First-principles data

| crystal | symmetry | case | method | remark | result |
|---|---|---|---|---|---|
| rock-salt calcium sulfide | - | Y$_{\mathrm{Ca}}$ center, at the defect's most favorable μ limit | r2SCAN with HSE06 band edges | - | E$_f$(q = +1, E$_F$ = E$_{VBM}$) -2.96 eV; E$_f$(q = 0, E$_F$ = E$_{VBM}$) 0.41 eV |
| CuAu-ordered CuInS2 | P-4m2 | F on S's site, in the growth that favours it most | r2SCAN with HSE06 band edges | further charges may be stable | E$_f$(q = +1, E$_F$ = E$_{VBM}$) 0.31 eV; E$_f$(q = -1, E$_F$ = E$_{VBM}$) 2.43 eV |